First-principles data

| crystal | functional | remark | reaction energy with each species adsorbed separately [eV] |
|---|---|---|---|
| surface reaction SiH2I_ads → SiH2_ads + I_ads on single-crystal Mo(321) | rev-vdW-DF2 | not checked against measurements | -2.02 |
| surface reaction CH3CH2CH2CH_ads → CH3CH2CH2C_ads + H_ads on single-crystal Ru(10-15) | optB88-vdW//rev-vdW-DF2 | not checked against measurements | -0.61 |